{"formula": "amorphous GeS2", "case": "one CO2 molecule, at one cell's bottleneck, centred 1.87 Å from the nearest atom of the undisturbed glass, closest contact O to S 2.87 Å, at the transition state", "xc": "r2SCAN+rVV10", "remark": "a learned potential made the glass", "Bader charge q_mol of the molecule [e]": -0.09, "bond length (maximum over the molecule's bonds) [Å]": 1.171, "maximum displacement magnitude among the glass matrix atoms [Å]": 1.10, "strain energy of the glass network [eV]": 0.55}
{"formula": "a-HfAl₂O₅", "case": "one triplet O2 molecule, at one cell's lowest site, centred 0.89 Å from the nearest atom of the undisturbed glass, closest contact O to Hf 2.43 Å, at rest", "xc": "r2SCAN+rVV10", "remark": "a learned potential made the glass; bonds of the glass change; the search can miss sites where the gas takes an electron or reacts", "Bader charge q_mol of the molecule [e]": -0.15, "ratio of the molecule's spin magnetic moment to its gas-phase value": 0.92, "length of the intramolecular bond (r_intra) [Å]": 1.237, "maximum displacement magnitude among the glass matrix atoms [Å]": 2.81, "strain energy of the glass network [eV]": 0.60, "residual strain energy after gas removal [eV]": 0.43}
{"formula": "a-Y₂Si₂O₇", "case": "one triplet O2 molecule, at one cell's bottleneck, centred 1.76 Å from the nearest atom of the undisturbed glass, closest contact O to O 2.29 Å, at the transition state", "xc": "r2SCAN+rVV10", "remark": "a learned potential made the glass; the search can miss sites where the gas takes an electron or reacts; what the saddle joins is unconfirmed; the top is approximate, as no saddle converged", "Bader charge q_mol of the molecule [e]": -0.12, "ratio of the molecule's spin magnetic moment to its gas-phase value": 0.93, "length of the intramolecular bond (r_intra) [Å]": 1.228, "maximum displacement magnitude among the glass matrix atoms [Å]": 0.60, "strain energy of the glass network [eV]": 1.04}
{"formula": "a-TiSi₂O₆", "case": "one CO molecule, at one cell's lowest site, centred 3.12 Å from the nearest atom of the undisturbed glass, closest contact C to Ti 2.44 Å, at rest", "xc": "r2SCAN+rVV10", "remark": "a learned potential made the glass", "Bader charge q_mol of the molecule [e]": 0.01, "length of the intramolecular bond (r_intra) [Å]": 1.134, "maximum displacement magnitude among the glass matrix atoms [Å]": 0.15, "strain energy of the glass network [eV]": 0.07}